[rev-vdW-DF2] SiCl2 adsorbed on bare Mo(110), coverage 0.89 per nm², intact (remark: at best metastable, as a reacted form is lower in r2SCAN+rVV10): closest bonding distance of adsorbate Si to surface Mo = 2.43 Å
[r2SCAN+rVV10] SiH4/β-Mo2N(001) (clean surface), coverage 0.69 × 10¹⁴ cm⁻², molecular state (remark: the surface is metastable, as it has a lower form; at best metastable, as a reacted form is lower in r2SCAN+rVV10): closest bonding distance of adsorbate Si to surface Mo = 2.66 Å, closest bonding distance of adsorbate H to surface Mo = 1.89 Å, closest bonding distance of adsorbate Si to surface N = 1.75 Å, largest Si-H bond length change upon adsorption = 0.240 Å
[rev-vdW-DF2] SiFI2 on Si-terminated tetragonal MoSi2(112): shortest interfacial Si–Mo bond, adsorbate Si to surface Mo = 2.45 Å, shortest Si_ads–Si_surf distance = 2.79 Å, shortest interfacial I–Si bond, adsorbate I to surface Si = 2.76 Å, r(F–Si) within the adsorbate = 1.62 Å, longest Si-I bond length in the adsorbate = 2.70 Å
[rev-vdW-DF2] SiHCH3 on the Si-terminated (110) surface of Mo5Si3 (remark: some starts fell apart, so it may be short-lived): shortest interfacial Si–Mo bond, adsorbate Si to surface Mo = 2.40 Å, shortest Si_ads–Si_surf distance = 2.46 Å, shortest interfacial H–Mo bond, adsorbate H to surface Mo = 1.83 Å, r(C–H) within the adsorbate = 1.10 Å, r(C–Si) within the adsorbate = 1.87 Å, r(Si–H) within the adsorbate = 1.65 Å
[rev-vdW-DF2] Si3H8 on the Si-terminated (110) surface of Mo3Si: shortest interfacial Si–Mo bond, adsorbate Si to surface Mo = 2.65 Å, shortest interfacial H–Mo bond, adsorbate H to surface Mo = 1.80 Å, shortest Si_ads–Si_surf distance = 2.75 Å, longest Si-H bond length in the adsorbate = 1.72 Å, r_max(Si–Si), adsorbate-internal bonds = 2.38 Å